At the PBEsol level, ordered Al₀.₅In₀.₅As [P4/mmm, no. 123] shows a volume of 20 Å^3/atom.